compound, case, theory, remark, result
bare α-Al2O3(1-102), "Si atom (bonded to 3 C and Cl) of intact adsorbed SiMe3Cl, coverage 0.82 per nm²", r2SCAN ΔSCF on r2SCAN+rVV10 geometries, "not checked against measurements; at best metastable, as a reacted form is lower", core-level Si 2p3/2 binding-energy shift (relative to Si bonded to 3 C and Cl in gaseous SiMe3Cl) 0.03 eV; initial-state part of the Si 2p3/2 shift (relative to Si bonded to 3 C and Cl in gaseous SiMe3Cl) 0.91 eV; final-state (screening) part of the Si 2p3/2 shift (relative to Si bonded to 3 C and Cl in gaseous SiMe3Cl) -0.88 eV
clean anatase TiO2(101), "Si atom (bonded to 2 N and 2 C) of intact adsorbed SiMe2(NMe2)2, areal coverage of 0.86 per square nanometer", HSE06 ΔSCF on r2SCAN+rVV10 geometries, not checked against measurements, core-level Si 2p3/2 binding-energy shift (relative to Si bonded to 2 N and 2 C in gaseous SiMe2(NMe2)2) 1.09 eV
adsorbate-free Pt (111) facet, "Si atom (in C2H6Si; bonded to 2 C, and to 2 Pt of the surface) of the adsorbed product of the step SiMe3* → SiMe2* + Me* (earlier: SiMe3(NMe2) dissociates at its bond to NMe2), areal coverage of 0.94 per square nanometer", RPBE ΔSCF on r2SCAN+rVV10 geometries, not checked against measurements; the program warned about the relaxation's electronic state; the product may have lower forms, "core-level Si 2p3/2 binding-energy shift (relative to Si bonded to N and 3 C in gaseous SiMe3(NMe2), after adding the adsorbate-free surface's work function) -0.76 eV"
adsorbate-free Si(100) with buckled Si-Si dimers in a p(2×2) arrangement, "Si atom (in Cl3Si; bonded to 3 Cl, and to Si of the surface) of the adsorbed product of the step SiCl3* → SiCl2* + Cl* (earlier: Si2Cl6 dissociates at its bond to SiCl3; SiCl3 = trichlorosilyl), areal coverage of 0.85 per square nanometer", r2SCAN ΔSCF on r2SCAN+rVV10 geometries, not checked against measurements; the product may have lower forms, core-level Si 2p3/2 binding-energy shift (relative to Si bonded to 3 Cl and Si in gaseous Si2Cl6) -1.81 eV; initial-state part of the Si 2p3/2 shift (relative to Si bonded to 3 Cl and Si in gaseous Si2Cl6) -0.05 eV; final-state (screening) part of the Si 2p3/2 shift (relative to Si bonded to 3 Cl and Si in gaseous Si2Cl6) -1.76 eV
"clean, distorted cubic TaN(100) surface", "Si atom (bonded to 3 Cl, and to Ta of the surface) of intact adsorbed Si2Cl6, areal coverage of 0.65 per square nanometer", RPBE ΔSCF on r2SCAN+rVV10 geometries, "not checked against measurements; the thin slab distorts; the surface is metastable, as it has a lower form; partly dissociated, with a bond stretched by over 18%; the slab is probably too thin, so it may be 0.4 eV off", "core-level Si 2p3/2 binding-energy shift (relative to Si bonded to 3 Cl and Si in gaseous Si2Cl6, after adding the adsorbate-free surface's work function) -3.87 eV"
non-crystalline SiO2 carrying 4.1 OH per nm² of surface, "Si atom (in C2H8NSi; bonded to 2 H and N, and to O of the surface) of the adsorbed product of the step O-SiH2(NEt2)* → O-SiH2(NHEt)* + CH2=CH2 (earlier: SiH2(NEt2)2 binds at O-H and loses NEt2 as HNEt2), areal coverage of 0.69 per square nanometer", PBEsol ΔSCF on r2SCAN+rVV10 geometries, "not checked against measurements; one small patch, and a learned potential made the glass; the surface is metastable, as it has a lower form; the product may have lower forms", core-level Si 2p3/2 binding-energy shift (relative to Si bonded to 2 H and 2 N in gaseous SiH2(NEt2)2) 1.35 eV
"bare, unpassivated (001) surface of the monoclinic polymorph of HfO2", "Si atom (in Cl4Si2; bonded to 2 Cl and Si, and to O of the surface; one of 2 alike) of reacted Si2Cl6 (split into Cl4Si2 (on O) and 2 × Cl (on Hf)), areal coverage of 0.95 per square nanometer", PBEsol ΔSCF on r2SCAN+rVV10 geometries, "not checked against measurements; the surface is metastable, as it has a lower form; other products may be lower", core-level Si 2p3/2 binding-energy shift (relative to Si bonded to 3 Cl and Si in gaseous Si2Cl6) -2.00 eV
adsorbate-free Ir (111) facet, "Si atom (bonded to O and 3 C) of intact adsorbed SiMe3(OH), areal coverage of 0.98 per square nanometer", PBEsol ΔSCF on r2SCAN+rVV10 geometries, not checked against measurements, "core-level Si 2p3/2 binding-energy shift (relative to Si bonded to O and 3 C in gaseous SiMe3(OH), after adding the adsorbate-free surface's work function) -0.01 eV"
AlN(0001) with 0.75 ML OH and 0.25 ML H2O together capping every top Al atom, "Si atom (bonded to 2 H and 2 Cl, and to O of the surface) of intact adsorbed SiH2Cl2, areal coverage of 1.00 per square nanometer", HSE06 ΔSCF on r2SCAN+rVV10 geometries, "not checked against measurements; the slab has an unscreened polarization field; the surface is metastable, as it has a lower form; at best metastable, as a reacted form is lower; a bond of the surface opens", core-level Si 2p3/2 binding-energy shift (relative to Si bonded to 2 H and 2 Cl in gaseous SiH2Cl2) -2.45 eV
"bare CoSi2(111), ending in a Si-Co-Si trilayer", "Si atom (in I2Si; bonded to 2 I, and to Co and Si of the surface) of reacted SiI4 (split into I2Si (on Co and Si) and 2 × I (on Co and Si)), coverage 0.91 per nm²", RPBE ΔSCF on r2SCAN+rVV10 geometries, not checked against measurements; other products may be lower, "core-level Si 2p3/2 binding-energy shift (relative to Si bonded to 4 I in gaseous SiI4, after adding the adsorbate-free surface's work function) -3.32 eV"
hydroxylated SnO2(110) surface of rutile carrying 4.7 terminal plus 4.7 bridging OH per nm², "Si atom (in Cl5Si2; bonded to 2 Cl and Si, and to O of the surface) of the adsorbed product of the step O-H* + Si2Cl6 → O-Si(SiCl3)Cl2* + HCl (SiCl3 = trichlorosilyl), areal coverage of 0.78 per square nanometer", r2SCAN ΔSCF on r2SCAN+rVV10 geometries, not checked against measurements; the product may have lower forms, core-level Si 2p3/2 binding-energy shift (relative to Si bonded to 3 Cl and Si in gaseous Si2Cl6) -1.75 eV; initial-state part of the Si 2p3/2 shift (relative to Si bonded to 3 Cl and Si in gaseous Si2Cl6) -0.92 eV; final-state (screening) part of the Si 2p3/2 shift (relative to Si bonded to 3 Cl and Si in gaseous Si2Cl6) -0.83 eV
bare (010)-oriented β-Ga2O3 surface, "Si atom (bonded to 3 C and Cl) of intact adsorbed SiMe3Cl, areal coverage of 0.73 per square nanometer", r2SCAN ΔSCF on r2SCAN+rVV10 geometries, "not checked against measurements; the surface is metastable, as it has a lower form; at best metastable, as a reacted form is lower", core-level Si 2p3/2 binding-energy shift (relative to Si bonded to 3 C and Cl in gaseous SiMe3Cl) 0.76 eV; initial-state part of the Si 2p3/2 shift (relative to Si bonded to 3 C and Cl in gaseous SiMe3Cl) 1.76 eV; final-state (screening) part of the Si 2p3/2 shift (relative to Si bonded to 3 C and Cl in gaseous SiMe3Cl) -1.00 eV